[PBE] cubic PbZrO₃: theoretical Eg = 2.43 eV
[GW (G0W0@PBE)] ordered Cd₀.₅Zn₀.₅SiO₃ (space group R3), +4.5% isotropic strain within the (0001) plane: theoretical lowest direct band-gap energy E_dir = 4.385 eV
[PBE] InCu₇O₄ (space group P2/m), +3% [001] uniaxial strain: theoretical lowest direct band-gap energy E_dir = 0.652 eV
[PBEsol] dhcp Al (space group P6₃/mmc), initial space group P63/mmc: density of states within about 0.2 eV of the Fermi energy = 0.401 states/eV per atom, GH = 30.28 GPa, E_VRH = 80.85 GPa, total energy with respect to the face-centered cubic phase = 16.95 meV per atom; vs measured: Al (Fm-3m): shear modulus 27 GPa (291 K); Al (fcc, Fm-3m): Young's modulus 70 GPa
[optB88-vdW] PbTiO₃ (space group Pm3̄m), fixed PbZrO₃ cell: theoretical Eg = 1.48 eV
[PET-OMAD-S (machine-learned potential)] PbSi (space group I4̄m2): ΔHf = 0.50 eV atom⁻¹
[PBEsol] RuRhCo₆ (space group Pmm2): density of states within about 0.2 eV of the Fermi energy = 1.132 states/eV per atom, spin polarization around the Fermi energy = -10.27 %, largest atomic spin magnetic moment = 1.636 μ_B
[PBE+D3(BJ)] TiPt₃SSe₇ (space group P3m1): V/N = 20.1 A^3/atom
[r2SCAN] SrPd₂As₂ (space group I4/mmm), +2% isotropic strain within the (001) plane: a = 4.483 angstrom, lattice parameter c = 10.12 angstrom, D_calc = 7.355 g/cc, nearest-neighbor distance averaged over all atoms = 2.725 angstrom, shortest As–X distance (X in the first shell) = 2.554 angstrom, largest As–ligand distance in the first coordination shell = 2.568 angstrom; vs measured: unstrained SrPd2As2 (I4/mmm): a = 4.383, c = 10.179 Å
[PBEsol] KBiZr2O6 (space group I-42m) (remark: doubtful): hole conductivity effective mass (directional harmonic mean) = 1.507 m_0
[r²SCAN+rVV10] PtPd₂Ni₃Si₃ (space group Pm), -1% isotropic strain within the (001) plane: theoretical Eg = 0.00 eV
[revTPSS] GaB₃N₂P₂ (space group P3m1): theoretical lowest direct band-gap energy E_dir = 0.158 eV
[PBE] InSc2BN4 (space group I-4m2): D_calc = 5.033 g/cc, nearest-neighbor distance averaged over all atoms = 1.861 angstrom, a = 4.737 angstrom, lattice parameter c = 7.985 angstrom, mean distance between the boron site and the 6 closest atoms = 2.089 angstrom
[PBEsol] nickeline (NiAs) (space group P63/mmc), at 2.5 GPa (remark: without LO-TO splitting): highest Γ-point phonon frequency = 307 cm^-1
[GW (G0W0@PBE)] Al4Se3S (space group P3m1): theoretical lowest direct band-gap energy E_dir = 3.373 eV
[PBEsol] TaMoS₂Se₂, freestanding sheet: theoretical Eg = 0.00 eV